{"compound": "BiSbTe3", "space_group": "P2/m", "system": "As interstitial, chemically ordered alloy, elemental reservoirs (Δμ_i = 0 for all species)", "method": "r²SCAN+rVV10 with HSE06 band edges", "remark": "an unsure finite-size correction; a lower state may be missing; not checked against measurements", "formation energy with Fermi level in mid gap [eV]": 1.80, "most stable charge with Fermi level in mid gap [e]": 3}
{"compound": "W5Si3", "space_group": "I4/mcm", "system": "W5Si3-type structure, in tension along [110], other stresses relaxed", "method": "DFT-r2SCAN", "remark": "not checked against measurements; in r2SCAN an instability sets in before the peak", "engineering tensile strain at the peak stress [%]": 15}